NbMoS4, free-standing 2D crystal | LDA (VWN) | N(E) within ~0.2 eV of E_F 0.490 states/eV per atom
ordered Sn0.25Si0.25Ge0.5 [R3m, rhombohedral], +1.6% biaxial strain in the (0001) plane | LAK | N(E) within ~0.2 eV of E_F 0.019 states/eV per atom
AuAg [R-3m, rhombohedral] | vdW-DF | N(E) within ~0.2 eV of E_F 0.284 states/eV per atom | average electron speed at the Fermi level 13.61 10⁵ m/s
TiWRu2 [P4/mmm, tetragonal] | DFT-PBEsol | N(E) within ~0.2 eV of E_F 0.719 states/eV per atom | average electron speed at the Fermi level 4.434 10⁵ m/s
B1 HfN | DFT-PBE | N(E) within ~0.2 eV of E_F 0.316 states/eV per atom | average electron speed at the Fermi level 10.57 10⁵ m/s | isotropic shear modulus μ (Hill approximation) 155.5 GPa | E_VRH 391.8 GPa | elastic stiffness coefficient c11 592.8 GPa | elastic stiffness coefficient c12 111.4 GPa; vs measured: shear modulus 202 GPa (cubic), Young's modulus 420 GPa (ceramic, 298 K, 5% porosity), C11 679 GPa (rock salt), C12 119 GPa (rock salt)
Mo3C2P [R32, rhombohedral], +2% biaxial strain in the (0001) plane | DFT-PBE | N(E) within ~0.2 eV of E_F 0.283 states/eV per atom | strain-induced change in total energy 13.63 meV per atom | average in-plane normal stress (+ tensile, − compressive) 9.551 GPa
K2AgTlI6 [Fm-3m, cubic], at 2 GPa | DFT-PBE | N(E) within ~0.2 eV of E_F 0.266 states/eV per atom
VTi3Si3Ge [Pm] | DFT-PBEsol | N(E) within ~0.2 eV of E_F 0.627 states/eV per atom
MgGePAs [R3m, rhombohedral] | DFT-PBEsol | N(E) within ~0.2 eV of E_F 0.355 states/eV per atom | average electron speed at the Fermi level 3.327 10⁵ m/s
beta-Ti | rSCAN | N(E) within ~0.2 eV of E_F 2.184 states/eV per atom | average electron speed at the Fermi level 2.983 10⁵ m/s
dhcp Al [P6_3/mmc, hexagonal] | WC | N(E) within ~0.2 eV of E_F 0.414 states/eV per atom | average electron speed at the Fermi level 12.61 10⁵ m/s
SrAu2As2 [P4/nmm, tetragonal] | SCAN | N(E) within ~0.2 eV of E_F 0.348 states/eV per atom
MgAl [Fd-3m, cubic] | DFT-PBEsol (remark: doubtful) | N(E) within ~0.2 eV of E_F 0.422 states/eV per atom
Sr2TaSnO6 [Fm-3m, cubic] | DFT (r2SCAN) | N(E) within ~0.2 eV of E_F 0.193 states/eV per atom
IrNiGeSi [Pm, monoclinic], -2.25% biaxial strain in the (001) plane | DFT-PBE | N(E) within ~0.2 eV of E_F 0.362 states/eV per atom | strain-induced change in total energy 12.59 meV per atom | average in-plane normal stress (+ tensile, − compressive) -6.492 GPa
TaAl [P4/mmm] | DFT-PBEsol | N(E) within ~0.2 eV of E_F 0.367 states/eV per atom | energy relative to the C2/m phase -107.8 meV per atom
PbSiAs2 [R3m, rhombohedral], on the lattice of PbSiSb2 | DFT-PBEsol | N(E) within ~0.2 eV of E_F 0.550 states/eV per atom | average electron speed at the Fermi level 6.142 10⁵ m/s
fluorite-type PtGa2 | rSCAN | N(E) within ~0.2 eV of E_F 0.354 states/eV per atom | average electron speed at the Fermi level 11.39 10⁵ m/s
BiTe [Fm-3m, cubic], +1.5% biaxial strain in the (110) plane, other dimensions held | DFT-PBE | N(E) within ~0.2 eV of E_F 0.862 states/eV per atom | strain-induced change in total energy 4.475 meV per atom | average in-plane normal stress (+ tensile, − compressive) 1.391 GPa
SnGe6C [P3m1, trigonal], +1% uniaxial strain along [0001] | DFT (LDA) | N(E) within ~0.2 eV of E_F 0.049 states/eV per atom | strain-induced change in total energy 1.164 meV per atom | σ (uniaxial, tension positive) 1.806 GPa
FeVN2Cl2 [P-6m2, hexagonal], -2% uniaxial strain along [1-100] | rev-vdW-DF2 | N(E) within ~0.2 eV of E_F 0.429 states/eV per atom | spin polarization near the Fermi level 17.35 % | highest spin moment of any atom 3.394 Bohr magnetons | strain-induced change in total energy 3.065 meV per atom | σ (uniaxial, tension positive) -3.179 GPa
TaVMoC2 [R3m, rhombohedral] | DFT-PBE | N(E) within ~0.2 eV of E_F 0.657 states/eV per atom | unscreened plasma energy averaged over polarisation directions 5.471 eV | bare in-plane plasma frequency ω_p,ab 5.214 eV | ω_p ∥ c 5.951 eV | ⟨ρλ⟩ (orientational average) 7.901 10⁻¹⁶ Ω m² | in-plane ρλ product 8.343 10⁻¹⁶ Ω m²
Li2AgSn [F-43m] | PW91 | N(E) within ~0.2 eV of E_F 0.274 states/eV per atom | average electron speed at the Fermi level 9.853 10⁵ m/s
WTaSe3Te [P3m1, trigonal], -2.4% uniaxial strain along [11-20] | DFT (LDA) | N(E) within ~0.2 eV of E_F 0.679 states/eV per atom | strain-induced change in total energy 4.495 meV per atom | σ (uniaxial, tension positive) -2.305 GPa
YAuCu4 [F-43m, cubic], +4.5% biaxial strain in the (001) plane | DFT-PBEsol | N(E) within ~0.2 eV of E_F 0.505 states/eV per atom
HfNb3Si3Ge [Pm], +1% uniaxial strain along [010] | LAK | N(E) within ~0.2 eV of E_F 0.515 states/eV per atom | strain-induced change in total energy 0.920 meV per atom | σ (uniaxial, tension positive) 1.780 GPa
siderite (FeCO3) | DFT (LDA) | N(E) within ~0.2 eV of E_F 1.106 states/eV per atom | spin polarization near the Fermi level -100 % | highest spin moment of any atom 3.573 Bohr magnetons; vs measured: ordered moment 5 μB (calcite type, for Fe, neutron diffraction)
Nb2VN3 [P-6m2] | DFT-PBEsol | N(E) within ~0.2 eV of E_F 0.149 states/eV per atom
Ti3Mn3Sn2 [P-6m2, hexagonal] | DFT-PBEsol | N(E) within ~0.2 eV of E_F 1.155 states/eV per atom | spin polarization near the Fermi level -16.80 % | highest spin moment of any atom 1.967 Bohr magnetons
Sn2AsI [R-3m], at 6 GPa | DFT (LDA) | N(E) within ~0.2 eV of E_F 0.165 states/eV per atom | average electron speed at the Fermi level 6.250 10⁵ m/s
B2 MgAg | DFT-PBE | N(E) within ~0.2 eV of E_F 0.275 states/eV per atom | average electron speed at the Fermi level 13.27 10⁵ m/s
PtCoGeSi [Pmn2_1, orthorhombic] | LAK | N(E) within ~0.2 eV of E_F 0.177 states/eV per atom